Simulation summary

According to DFT-r2SCAN, Y3AgAl3Ge2 [P-62m] has a shear modulus of elasticity of 48.7 GPa, an E-modulus of 123 GPa, a negative ratio of transverse to axial strain of 0.26, a volumetric mass density of 5.44 g/cm^3, a hydrostatic bulk modulus of 86.4 GPa and a universal anisotropy of 0.76.